In the lab, Ga2S3 (Cc) shows a band gap of 3.4 eV. Ga<sub>2</sub>S<sub>3</sub> (No. 167) was studied in WC, where its computed energy band gap equals 0.43 eV.
TaNb (Fd-3m) was studied in GW (G0W0 from PBE), where its computed energy band gap equals 0.00 eV.
Y<sub>3</sub>CuSnS<sub>7</sub> (No. 173) was studied in HSE12s, where its computed energy band gap equals 2.64 eV.
MoCuNi2 (I4/mmm) (on the lattice of MoPtNi2) was studied in TM, where its computed energy band gap equals 0.00 eV.
Al<sub>2</sub>PSb (No. 160) (+0.75% uniaxial strain along [0001]) was studied in HSE, where its computed energy band gap equals 0.98 eV.
Sc2PdZn (Immm) was studied in GGA-PBEsol, where its computed energy band gap equals 0.00 eV.
Within r²SCAN, Na2HgBr2I2 (P1) is found to have a computed energy band gap of 2.76 eV.
monoclinic AlNbO<sub>4</sub> was studied in HSE, where its computed energy band gap equals 5.12 eV.
Ag<sub>2</sub>Hf<sub>2</sub>NbPO<sub>10</sub> (No. 5) was studied in DD-r2SCANH+SOC, where its computed energy band gap equals 5.27 eV.
In the lab, unstrained AgIn2 (C16, I4/mcm) shows a band gap of 0 eV (a metal, no gap). Within HSE, φ-AgIn<sub>2</sub> (No. 140) (-2% biaxial strain in the (001) plane) is found to have a computed energy band gap of 0.00 eV.
L10 NiFe (P4/mmm) (-1.5% uniaxial strain along [100]) was studied in HSE, where its computed energy band gap equals 0.00 eV.
Within HSE, YNiB<sub>2</sub> (No. 38) (+0.75% uniaxial strain along [100]) is found to have a computed energy band gap of 0.00 eV.